Within PBE0-D3(BJ)//ωB97X-D3(BJ), the gas-phase dissociative electron attachment e⁻ + Co(CO)2(NO)(N2) → Co(CO)2(N2)⁻ + NO (remark: not checked against measurements; the double hybrid and the other functionals disagree) is found to have a 0 K thermochemical limit for the reaction of 0.45 eV.